Calculated properties

| Compound | Case | Method | Remark | Result |
|---|---|---|---|---|
| restructured hydroxylated hexagonal La<sub>2</sub>O<sub>3</sub>(0001) carrying OH, following ligand exchange of 5.0 OH nm⁻² for F | cell area 1.20 nm² | r²SCAN+rVV10 | from a provisional projection | back-bond strength as mean ICOHP before modification, La–O bonds that stay intact at surface La bonding to 2 added F -3.08 eV; post-modification mean ICOHP of surviving back bonds to O at surface La bonded to 2 added F -3.11 eV |
| initially clean anatase TiO<sub>2</sub>(101) after substitution of 2.6 O atoms per nm², each by 2 F | cell area 1.16 nm² | r²SCAN+rVV10 | from a provisional projection | back-bond strength as mean ICOHP before modification, Ti–O bonds that stay intact at surface Ti bonding to 1 added F -3.76 eV; post-modification mean ICOHP of surviving back bonds to O at surface Ti bonded to 1 added F -4.34 eV |
| TiN(111), with a full layer of O in the places of the next N, after adsorbing 19.4 F per nm² | cell area 0.93 nm² | r²SCAN+rVV10 | a rebuilt layer, which a real surface needn't reach; from a provisional projection | initial mean ICOHP of the Ti–O back bonds that survive modification, for surface Ti that ends up lifted and bonded to 3 added F -4.21 eV; mean ICOHP after surface treatment for the intact titanium–oxygen back bonds of a lifted surface Ti attached to 3 added F -4.71 eV |
| OH-covered m-ZrO<sub>2</sub>(-111) with 4.5 nm⁻² bridge-bonded OH, after one-for-one Cl-for-OH exchange of 1.5 OH nm⁻² | cell area 1.33 nm² | r²SCAN+rVV10 | from a provisional projection | back-bond strength as mean ICOHP before modification, Zr–O bonds that stay intact at surface Zr bonding to 1 added Cl -3.87 eV; post-modification mean ICOHP of surviving back bonds to O at surface Zr bonded to 1 added Cl -3.98 eV |
| initially clean, siloxane-capped alpha-quartz SiO<sub>2</sub>(0001) after adsorption of 1.4 × 10¹⁴ HF molecules/cm² | cell area 1.44 nm² | r²SCAN+rVV10 | a rebuilt layer, which a real surface needn't reach; from a provisional projection | back-bond strength as mean ICOHP before modification, Si–O bonds that stay intact at surface Si bonding to 1 added F -9.12 eV; post-modification mean ICOHP of surviving back bonds to O at surface Si bonded to 1 added F -9.07 eV |
| hydroxylated monoclinic HfO2(-111), with 2.3 terminal OH and 2.3 bridging OH per nm², after adsorbing 3.1 HCl per nm² | 1.31 nm² cell | r²SCAN+rVV10 | a rebuilt layer, which a real surface needn't reach; from a provisional projection | back-bond strength as mean ICOHP before modification, Hf–O bonds that stay intact at surface Hf bonding to 1 added Cl -4.83 eV; post-modification mean ICOHP of surviving back bonds to O at surface Hf bonded to 1 added Cl -4.58 eV |
| rearranged model of F-containing a-Al<sub>2</sub>O<sub>3</sub> with O replaced at an areal density of 1.8 nm⁻² by 2 F per O | cell area 1.11 nm² | r²SCAN+rVV10 | a rebuilt layer, which a real surface needn't reach; from a provisional projection; one patch of a glass that a learned potential made | initial mean ICOHP of the Al–O back bonds that survive modification, for surface Al that ends up lifted and bonded to 2 added F -6.57 eV; mean ICOHP after surface treatment for the intact aluminum–oxygen back bonds of a lifted surface Al attached to 2 added F -5.76 eV |
| rearranged OH-terminated amorphous InGaZnO<sub>4</sub> with 0.9 OH/nm² replaced by Cl | cell area 1.16 nm² | r²SCAN+rVV10 | from a provisional projection; one patch of a glass that a learned potential made | back-bond strength as mean ICOHP before modification, In–O bonds that stay intact at surface In bonding to 1 added Cl -3.20 eV; post-modification mean ICOHP of surviving back bonds to O at surface In bonded to 1 added Cl -3.14 eV |